BaSr3Hf4O12 [Amm2] by LAK => calculated E_g (direct) 4.750 eV
rock-salt indium nitride by r2SCAN+rVV10 => calculated E_g (direct) 1.308 eV [measured: InN (wurtzite, P63mc): band gap = 0.69 eV (0 K)]
C2H12F6N6Ti [C2/m], at 8 gigapascals by HSE06+D3(BJ) => calculated E_g (direct) 4.316 eV
NbVO5 [Cc], +1% uniaxial strain along [010] by r2SCAN => calculated E_g (direct) 2.485 eV
tetragonal CaTiO3 [I4/mcm] by r2SCANh => calculated E_g (direct) 3.599 eV [measured: CaTiO3 (orthorhombic perovskite, Pnma): smallest direct gap = 3.5 eV (Gamma-Gamma, approximate)]
SiCl3 [R-3] by DD-r2SCANH => calculated E_g (direct) 8.731 eV
ordered Rb0.4Na0.6Br [C2/m], +1% uniaxial deformation along [001], cell otherwise fixed by rSCAN => calculated E_g (direct) 4.583 eV
Zn2Cd3S3Se2 [R3m] by SOGGA => calculated E_g (direct) 0.493 eV